DFT results

At the GGA-PBEsol level, Cd1 F6 Rh1 (space group P3̄1c) shows a net spin moment of 0.12 μ_B/atom.

At the r2SCAN+rVV10 level, Mn1 Ni1 Zn6 (space group I4/mmm) shows a net spin moment of 0.00 μ_B/atom.